## ZrNbCN in P4mm, No. 99, substitutional Hf impurity at the Nb site (next to 1 C and 5 N), x_Hf = 12.5%
BEEF-vdW results
density of states within about 0.4 eV of the Fermi energy: 0.356 states/eV per atom

## Nb5B2P in Fmmm, No. 69
r2SCAN meta-GGA results
density of states within about 0.4 eV of the Fermi energy: 0.264 states/eV per atom